Computed values

| Crystal | Space group | System | Theory | Remark | Base-10 logarithm of the diffusivity D (m²/s) at 100 °C | Base-10 logarithm of the diffusivity D (m²/s) at 400 °C | Base-10 logarithm of the diffusivity D (m²/s) at 800 °C | Diffusion Ea (local Arrhenius slope, 400 °C) [eV] | log₁₀[D₀/(m² s⁻¹)] at 400 °C |
|---|---|---|---|---|---|---|---|---|---|
| TaB2 | P6/mmm | migration of the hydrogen interstitial, no tunneling, in the slowest direction, along [001] | RPBE + harmonic transition-state theory on rescaled r²SCAN geometries and vibrations | not checked against measurements; the real crystal is probably full of vacancies, unlike this ideal one; most of the impurity would be trapped at vacancies, so a measured diffusivity would be lower | -20.9 | -14.2 | -11.0 | 1.13 | -5.7 |
| TaN | P-6m2 | migration of the helium interstitial, in the fastest direction, along [001] | PBEsol + harmonic transition-state theory on rescaled r²SCAN geometries and vibrations | not checked against measurements; most of the impurity would be trapped at vacancies, so a measured diffusivity would be lower | -19.4 | -13.4 | -10.6 | 1.00 | -6.0 |